DFT results

formula; space group; case; method; remark; result
monoclinic VMoS2TeSe; Pm, no. 6; -; rev-vdW-DF2; -; "density of states within about 0.4 eV of the Fermi level 0.359 states/eV per atom; spin polarisation near the Fermi level -20.31 %; largest spin moment on one atom 0.692 μB; energy of mixing from VMoS2Te2 and VMoS2Se2 in the R3m structure -3.843 meV/atom"
TaPd2; Immm; -; optB88-vdW; -; density of states within about 0.4 eV of the Fermi level 0.590 states/eV per atom
CaMgYZn; F-43m; -; DFT-r2SCAN; -; density of states within about 0.4 eV of the Fermi level 0.660 states/eV per atom
Ba2MgGa4Al3; C222; -; DFT-HSE06; -; density of states within about 0.4 eV of the Fermi level 0.248 states/eV per atom
tetragonal ordered Hf1.5Zr0.5Rh; P4mm, no. 99; Nb_{Zr}, substituted fraction x = 1/4; DFT-r2SCAN; -; density of states within about 0.4 eV of the Fermi level 0.681 states/eV per atom
Y3NbRu4; P4/mmm; -; DFT-r2SCAN; -; density of states within about 0.4 eV of the Fermi level 0.478 states/eV per atom
tetragonal MnFe3N4; I-42m, no. 121; Cr_{Mn}, substituted fraction x = 1/4; DFT-r2SCAN; doubtful: the cells may be in different spin or electronic states, so their differences needn't come from the stated change; "density of states within about 0.4 eV of the Fermi level 0.540 states/eV per atom; net spin moment of the cell 9.051 μB; largest spin moment on one atom 2.781 μB"
cubic NbV2; Fd-3m, no. 227; -; vdW-DF-cx; doubtful: the average over energy may be far from the value at the Fermi level itself, and can even change the other way; density of states within about 0.4 eV of the Fermi level 1.314 states/eV per atom